DFT results

At the PBEsol on r2SCAN+rVV10 geometries level, a free-standing (100) film of 6 cation layers cut from polar orthorhombic (Pca21) ZrO2 (polar axis c, 1×2 cell, bare, doped with 1 Ba for Zr and 1 O vacancy per 51 Å² cell, dopants in the outermost cation layer) (remark: not checked against measurements; the doped film is only metastable) shows an incorporation energy per Ba dopant from rocksalt BaO, with monoclinic ZrO2 as by-product of -1.210 eV per Ba and a doping-induced change in the vacuum level difference (dopant-side surface minus opposite surface) of -1.67 eV.